Calculated properties

crystal & case & functional & remark & result \\
\hline
Si3N4 on Si(001) & N atom (bonded to 3 Si at 1.71 to 1.83 Å; 3.1 Å from the defect's centre; 0.4 Å into the Si from the interface) at an N vacancy with added 2 F (charge +1; 0.2 Å into the Si from the interface) in a stack & r2SCAN ΔSCF on HSE06 geometries & atoms' shifts narrowly missed their lab check; one small model of the interface; includes this model's interface dipole & N 1s XPS peak shift toward higher binding energy from the average position inside the amorphous Si3N4 before the defect is introduced 0.23 eV \\
hydroxylated (001) face of monoclinic-phase HfO2 bearing 7.6 bridging OH groups per square nanometer & N atom (in C8H25N4Sn; bonded to 2 C and Sn) of reacted Sn(NMe2)4 (turned into C8H25N4Sn (with H from the slab, on Hf and O)), surface concentration Γ = 0.95 nm⁻² & PBEsol ΔSCF on r2SCAN+rVV10 geometries & not checked against measurements; other products may be lower & N 1s core-level shift relative to N bonded to 2 C and Sn in gas-phase Sn(NMe2)4 -0.42 eV \\
hydroxylated monoclinic ZrO2(-111), with 4.5 bridging OH per nm² & N atom (in C11H24HfN3; bonded to 2 C and Hf; N-C 1.44 to 1.45 Å, N-Hf 2.04 Å) of reacted HfCp(NMe2)3 (turned into C11H24HfN3 (with H from the slab, on O)), coverage 0.75 per nm² & PBEsol ΔSCF on r2SCAN+rVV10 geometries & not checked against measurements; other products may be lower & core-level N 1s binding-energy shift relative to N bonded to 2 C and Hf in gaseous HfCp(NMe2)3, a mean over 3 such atoms -0.45 eV \\